[DFT-LDA] Ga2NbTa2 (P4/mbm): density of states within about 0.2 eV of the Fermi level = 0.355 states/eV per atom
[r2SCAN meta-GGA] AlTi4Sb (C2/m): density of states within about 0.2 eV of the Fermi level = 0.821 states/eV per atom
[MS0] Ti3WRu2 (P4/mmm), (110) surface, 4.3 Å film: density of states within about 0.2 eV of the Fermi level = 0.965 states/eV per atom
[r2SCAN+SOC] Pt3W (Pmmn), (100) surface plane, d_slab = 6.8 Å: density of states within about 0.2 eV of the Fermi level = 0.708 states/eV per atom
[r2SCAN+D3(BJ)] NiTaTe2 (Pmna), atomically thin sheet, 2 ML: density of states within about 0.2 eV of the Fermi level = 0.462 states/eV per atom
[DFT (PBEsol)] Co2TiSc, (110)-oriented slab, about 8 Å thick, with lutetium in place of the outermost scandium: density of states within about 0.2 eV of the Fermi level = 0.766 states/eV per atom
[DFT (PBEsol)] GaTi5Sb2 (I4/mcm), (101) surface plane, d_slab = 6.9 Å: density of states within about 0.2 eV of the Fermi level = 1.299 states/eV per atom
[HSE06 hybrid DFT] Al3AuRu2 (P4/mmm): density of states within about 0.2 eV of the Fermi level = 0.175 states/eV per atom
[DFT (PBEsol)] PtIr8 (I4/mmm), (100) surface plane, d_slab = 4.1 Å: density of states within about 0.2 eV of the Fermi level = 1.778 states/eV per atom
[r2SCAN meta-GGA] FeSb2O6 (P42/mnm), (100) surface, 4.7 Å film: density of states within about 0.2 eV of the Fermi level = 0.172 states/eV per atom, spin polarisation near the Fermi level = -58.47 %
[r2SCAN meta-GGA] InAg6Ba2 (P-3m1): density of states within about 0.2 eV of the Fermi level = 0.430 states/eV per atom
[HSE06 hybrid DFT] SnIn2Au3 (P2_1/m), (010) surface plane, d_slab = 7.7 Å (remark: doubtful): density of states within about 0.2 eV of the Fermi level = 0.319 states/eV per atom